formula	space group	functional	nearest neighbours (N–O) [Å]	nearest neighbours (Pt–N) [Å]	nearest neighbours (Pt–Cl) [Å]	nearest neighbours (K–O) [Å]
K2Pt(NO2)3Cl3	P2_1/m	DFT (r2SCAN)	1.21	2.06	2.38	2.78